formula  symmetry  functional  result
MgHf3N4 (magnesium hafnium nitride)  Pm-3m, cubic  HSE06  E_f -1.68 eV per atom
barium silicide  P63/mmc, hexagonal  LDA  DOS within ~0.4 eV of E_F 0.337 states/eV per atom